{"formula": "Cu (copper)", "sg": "Fm-3m, cubic", "case": "(5 -1 1) face, stepped surface with (100) terraces, unreconstructed", "xc": "r2SCAN+rVV10 on rescaled PBEsol geometries", "remark": "not checked against measurements", "WF [eV]": 4.5}